First-principles data

crystal  space group  method  volume [A^3/atom]
tetragonal BaPt2As  I-42d  r2SCAN+rVV10  27
tetragonal Ni15Al4As  P4/mmm  r2SCAN meta-GGA  11
hexagonal Y6AuBi2  P-62m  r2SCAN+rVV10  29
triclinic MgCoO3  P-1  r2SCAN+U  9
monoclinic VNi4P16  C2/c  r2SCAN meta-GGA  14
Y2Ir3Ga  R-3m  r2SCAN meta-GGA  18
tetragonal Sc5Cu2Bi  I4/mcm  r2SCAN meta-GGA  21
tetragonal MgMn3Pd12  P4/mmm  r2SCAN meta-GGA  15
rhombohedral SrSiH  R-3m  r2SCAN meta-GGA  20
tetragonal La6CoIrIn2  I4/mmm  r2SCAN meta-GGA  32
trigonal Na2Zr(OH)6  P-3  r2SCAN+rVV10  9
monoclinic Cs2PaUSe4  P2/m  r2SCAN+rVV10  33